Computed values

The neutral As vacancy (VAs) in tetragonal Rh2Ni2AsP (space group P4mm) (24-atom cell, from the pure elements) was studied in OFR2 (remark: doubtful: it includes the strain energy of another functional's geometry), where its formation energy equals 3.36 eV.
Within r²SCAN+SOC, a neutral S-on-Pb antisite defect (SPb) (site 1 of 4) in monoclinic Pb4Sn3S5Se2 (space group Cm) (42-atom cell, from the pure elements) (remark: doubtful: it includes the strain energy of another functional's geometry) is found to have a formation energy of 1.76 eV.
Within HSE06 hybrid DFT, a neutral Mg-on-Sn antisite defect (MgSn) in monoclinic MgGaSnN3 (space group Cc) (36-atom cell, from the pure elements) is found to have a formation energy of 2.23 eV.
A neutral H interstitial (H_i) in tetragonal Mg2Rh5NiB2 (space group P4/mbm) (40-atom cell, from the pure elements) was studied in SevenNet-0 (machine-learned potential), where its formation energy equals -0.14 eV.
The neutral Se vacancy (VSe) in tetragonal yttrium fluoroselenide (YSeF) (space group P4/nmm) (24-atom cell, from the pure elements) was studied in DFT (PBEsol), where its formation energy equals 3.93 eV.
The neutral O vacancy (VO) (next to 3 Pt) in a sheet of SnPt2O6 (27-atom cell, from the pure elements) was studied in GAM (remark: doubtful: it includes the strain energy of another functional's geometry), where its formation energy equals 1.53 eV.
Within OFR2, the neutral Y vacancy (VY) in tetragonal Y2GaSi2 (space group P4/mbm) (30-atom cell, from the pure elements) (remark: doubtful: it includes the strain energy of another functional's geometry) is found to have a formation energy of 3.44 eV.
Within HSE06 hybrid DFT, a neutral Xe interstitial (Xe_i) in rhombohedral BaMg2As2O8 (space group R-3) (52-atom cell, from the pure elements) (remark: doubtful: it includes the strain energy of another functional's geometry) is found to have a formation energy of 6.16 eV.
Within MACE-MPA-0 (machine-learned potential), the neutral In vacancy (VIn) in monoclinic InAlSe2 (space group Cc) (32-atom cell, from the pure elements) is found to have a formation energy of 0.09 eV.
The neutral Al vacancy (VAl) (site 2 of 3) in orthorhombic InAl5P6 (space group C222) (24-atom cell, from the pure elements) was studied in r2SCAN meta-GGA (remark: doubtful: the cell, or its vacuum, may be too small for this result), where its formation energy equals 4.46 eV.
A neutral Cd-on-Zn antisite defect (CdZn) (site 1 of 2) in monoclinic MgCd3Zn2O6 (space group Cm) (24-atom cell, from the pure elements) was studied in r²SCAN+D4, where its formation energy equals 1.20 eV.
A neutral F interstitial in Sn4GeSi3 (space group Amm2) (32-atom cell, from the pure elements) was studied in PET-MAD-S 1.6+D3(BJ) (machine-learned potential), where its formation energy equals -2.57 eV.
The neutral Co vacancy (VCo) in C15 ZrCo2 (space group Fd-3m) (24-atom cell, Co-rich) was studied in DFT (PBEsol), where its formation energy equals 2.51 eV.
Within r2SCAN meta-GGA, a neutral S-on-P antisite defect (S_P) in monoclinic CsVP2S7 (space group C2) (33-atom cell, from the pure elements) is found to have a formation energy of 2.89 eV.
A neutral Sn-on-Se antisite (next to 2 Sn and 1 Ti) in Ti2Sn2S5Se3 (space group Cm) (24-atom cell, from the pure elements) was studied in r2SCAN meta-GGA, where its formation energy equals 0.00 eV.
A neutral H interstitial (H_i) in tetragonal La2Pt2Au (space group P4/mbm) (30-atom cell, from the pure elements) was studied in HSE06 hybrid DFT (remark: doubtful: it includes the strain energy of another functional's geometry), where its formation energy equals -0.23 eV.
The neutral Sb vacancy (VSb) (site 1 of 2) in triclinic Ga7P2As3Sb2 (space group P1) (28-atom cell, from the pure elements) was studied in DFT-LDA (remark: doubtful: it includes the strain energy of another functional's geometry), where its formation energy equals 2.93 eV.
Within DFT (PBEsol), the neutral La vacancy (VLa) (site 2 of 2) in rhombohedral La2PbSnO6 (space group R3) (40-atom cell, from the pure elements) is found to have a formation energy of 9.01 eV.
The neutral Te vacancy (VTe) in orthorhombic PtGeTe (space group Pca21) (24-atom cell, from the pure elements) was studied in rVV10 (remark: doubtful: it includes the strain energy of another functional's geometry), where its formation energy equals 1.56 eV.
The neutral As vacancy (VAs) (5-fold site) in tetragonal Ca2Cu4GeAs3 (space group P-4m2) (30-atom cell, from the pure elements) was studied in HSE06 hybrid DFT (remark: doubtful: it includes the strain energy of another functional's geometry), where its formation energy equals 2.63 eV.
Within DFT (PBEsol), the neutral O vacancy (VO) (site 1 of 4) in tetragonal Sr2Ta5O9 (space group P4/mmm) (32-atom cell, from the pure elements) is found to have a formation energy of 6.14 eV.
Within r2SCAN meta-GGA, a neutral Ru-on-La antisite in LaYRu2Zn (space group Imm2) (30-atom cell, from the pure elements) is found to have a formation energy of 2.61 eV.
Within rVV10, the neutral S vacancy (VS) (site 1 of 3) in monoclinic Mo2S3Te (space group P2/m) (24-atom cell, from the pure elements) is found to have a formation energy of 3.39 eV.
Within HSE06 hybrid DFT, the neutral Al vacancy (VAl) in orthorhombic Ni3CuAl2 (space group Cmmm) (36-atom cell, from the pure elements) (remark: doubtful: it includes the strain energy of another functional's geometry) is found to have a formation energy of 2.76 eV.
The neutral Nb vacancy (VNb) (site 3 of 3) in monoclinic Hf3TaNb3C7 (space group Cm) (42-atom cell, from the pure elements) was studied in DFT (PBEsol), where its formation energy equals 7.69 eV.
Within rVV10, the neutral Mo vacancy (Vac_Mo) (4-fold site) in orthorhombic Mo3VS4Te4 (space group Imm2) (24-atom cell, from the pure elements) (remark: doubtful: it relaxed to a cell whose proportions differ from the given one's by over 8%) is found to have a formation energy of 3.21 eV.
A neutral Nb vacancy in TaNbRu6 (space group I4/mmm) (32-atom cell, from the pure elements) was studied in r²SCAN+SOC (remark: doubtful: it includes the strain energy of another functional's geometry), where its formation energy equals 4.31 eV.
Within vdW-DF-cx, a neutral Rh-on-Ge antisite defect (RhGe) (5-fold site) in tetragonal La2Rh4AlGe3 (space group P-4m2) (30-atom cell, from the pure elements) (remark: doubtful: it includes the strain energy of another functional's geometry) is found to have a formation energy of 1.91 eV.
Within DFT (PBEsol), a neutral Al-on-Nb antisite defect (AlNb) in hexagonal Nb2NiAl3 (space group P63/mmc) (36-atom cell, from the pure elements) is found to have a formation energy of 1.46 eV.
Within HSE06 hybrid DFT, the neutral Si vacancy (VSi) in trigonal SrCaZn2Si2 (space group P-3m1) (24-atom cell, from the pure elements) (remark: doubtful: it includes the strain energy of another functional's geometry) is found to have a formation energy of 2.16 eV.
Within DFT (PBEsol), the neutral Si self-interstitial (Si_i) in tetragonal Ba5GaSi2 (space group I4/mcm) (32-atom cell, from the pure elements) is found to have a formation energy of 0.11 eV.
Within BEEF-vdW, the neutral U self-interstitial (U_i) in tetragonal uranium diantimonide (USb2) (space group P4/nmm) (24-atom cell, U-rich) (remark: doubtful: it includes the strain energy of another functional's geometry) is found to have a formation energy of 2.14 eV.